Computed values

With r2SCAN shifted to the HSE06 gap, we obtain for trigonal AgScMo2O8 (silver scandium molybdenum oxide) (P-3m1) a RI at 589 nm (polarization ⊥ c) of 2.02 and a nc(589 nm) of 2.04.

Calculations on rhombohedral Na2PdNpO6 (sodium palladium neptunium oxide) (R-3) with r2SCAN shifted to the HSE06 gap yield a RI at 589 nm (polarization ⊥ c) of 2.86 and a nc(589 nm) of 2.79.

Calculations on monoclinic copper(III) fluoride (C2/m) with r2SCAN+rVV10 shifted to the HSE06 gap yield a RI (λ = 589 nm, ⊥ ab plane) of 1.74, a na(589 nm) of 1.88 and an index of refraction along b at a wavelength of 589 nm of 1.88.

With r2SCAN+U shifted to the HSE06 gap, we obtain for rhombohedral NiGa2SnO6 (nickel gallium tin oxide) (R3) a RI at 589 nm (polarization ⊥ c) of 2.02 and a nc(589 nm) of 1.99.

Calculations on Ca4NpN4 (C2/m) with r2SCAN shifted to the HSE06 gap yield an index of refraction at 589 nm for light polarized almost perpendicular to the ac-plane of 1.67, a principal refractive index at 589 nm (43° from a) of 2.15 and an index of refraction at 589 nm for light polarized 13° from the c-axis of 2.70.

With r2SCAN shifted to the HSE06 gap, we obtain for monoclinic Ag2Sc2PuS6 (silver scandium plutonium sulfide) (C2/m) a refractive index (589 nm, nearly ⊥ ab plane) of 2.87, a principal refractive index at 589 nm (44° from a) of 3.15 and a refractive index at 589 nm for light polarized at 44° to b of 3.18.

With r2SCAN+rVV10 shifted to the HSE06 gap, we obtain for monoclinic Na2CeYTe4 (sodium cerium yttrium telluride) (P2/m) a RI (λ = 589 nm, ⊥ ab plane) of 2.53, an index of refraction along b at a wavelength of 589 nm of 2.72 and a na(589 nm) of 2.73.

With r2SCAN+rVV10 shifted to the HSE06 gap, we obtain for rhombohedral Rb3La3NpSe8 (rubidium lanthanum neptunium selenide) (R-3m) a RI at 589 nm (polarization ⊥ c) of 2.36 and a nc(589 nm) of 2.15.